Computed values

r²SCAN predicts that MnNi5Cu6 [Immm] (at 9 GPa) has a longest Ni–neighbour distance in the first coordination sphere of 2.512 Å and a volume strain ε_V of -4.419 %. r²SCAN gives ordered Mg₀.₂₅Hg₀.₇₅Se₀.₇₅Te₀.₂₅ [Pmm2, #25] a reflectance R at λ = 589 nm of 42.56 %, an index of refraction at 589 nm of 3.843, an index of refraction at 193 nm of 1.293 and a k (193 nm) of 1.718.